Calculated properties

1. Na8Se3O (space group #221): HSE06@PBE calculated band gap Eg 2.6 eV
2. SnGe3Se4 (space group #6): evGW0@PBEsol calculated band gap Eg 1.1 eV
3. MgNaAgSnS4 (space group #82), +2.4% uniaxial strain along [001]: DD-RSH-CAM calculated band gap Eg 3.4 eV
4. TiIrRhCu (space group #47): hybrid DFT (HSE06) calculated band gap Eg 0.0 eV